First-principles data

compound; system; functional; remark; E(+4/+3) − EV, with EV of amorphous HfO2 [eV]
defect complex of an oxygen vacancy and an added nitrogen atom near the a-HfO2/a-Al2O3 heterointerface; 0.1 Å into the amorphous Al2O3 from interface 1; r2SCAN meta-GGA; "one site in one model; a metastable level in HSE06; the glass itself may hold the carrier; the defect moves or rebonds away from this site; includes a wider rearrangement of the stack; an unsure charge correction; its depth differs with its charge; the same calculation in HSE06 missed its lab check"; 0.61